Within DD-PBE0 on HSE06 geometries, a Nb–Si defect pair (NbHf–SiHf) in monoclinic hafnium oxide (charge -1, spin 1, about C1 symmetry, nucleus: Hf with 7 O at 2.04 to 2.26 Å, 3.57 Å from the atom with the most spin) (remark: hardly checked against measurements for such a metal; the isotropic part lacks core polarization) is found to have an isotropic component of the ¹⁷⁷Hf hyperfine tensor of 5.95 MHz and an axial part (A∥ − A_iso)/2 of the ¹⁷⁷Hf hyperfine tensor of -0.20 MHz.